Computed values

Within harmonic transition-state theory on optB88-vdW//rev-vdW-DF2, the elementary step CH₃C(O)O* + O* → CH₂C(O)O* + OH* on Ir(100) (remark: the same calculation in rev-vdW-DF2 missed its lab check on barriers; the barrier may be too low, as DFT didn't follow the whole path; a lower minimum lies just before the saddle) is found to have a log10 of the forward rate constant in site⁻¹ s⁻¹ at 200 °C and unit coverages of -0.2, a log10 of the forward rate constant in site⁻¹ s⁻¹ at 300 °C and unit coverages of 1.8 and a log10 of the forward rate constant in site⁻¹ s⁻¹ at 400 °C and unit coverages of 3.2.
The point defect Pt_Al in wurtzite AlN (charge 0, spin 3/2, about C3v symmetry, nucleus: Al with 4 N at 1.87 to 1.89 Å, 3.1 Å from the atom with the most spin, mean of 3 alike) was studied in HSE, where its ²⁷Al quadrupolar coupling constant equals 2.62 MHz, its asymmetry parameter η equals 0.72, its net unpaired spin inside the atomic Voronoi polyhedron equals 0.008 electrons, its integrated p spin density inside the atomic PAW sphere equals 0.001 electrons and its integrated d spin density inside the atomic PAW sphere equals 0.003 electrons.
The reaction Al* + 3 F* + 3 CF3COOH(g) → Al vacancy + Al(CF3COO)3(g) + 3 HF(g) at a top Al atom (originally bonded to 3 O and 3 F) on fluorinated α-Al₂O₃(0001), θ(F) = 15.3 nm⁻² (surface unit cell of 1.37 nm²) was studied in ωB97M-V//r2SCAN+rVV10 (remark: r2SCAN+rVV10 missed its lab check on which materials etch), where its energy change of the overall reaction per etched atom equals 4.62 eV.
Within HSE, O interstitial near the amorphous HfO₂/amorphous In₂O₃ interface (z = 6.9 Å into a-In₂O₃ (z = 0 at interface 1), nearest bonded atoms 2 O at q = +2 and 4 In at q = -2) (remark: one site in one model; its depth differs with its charge; this method missed its lab check) is found to have an a_iso (17O, atom with the most spin, q = -1) of -39.9 MHz.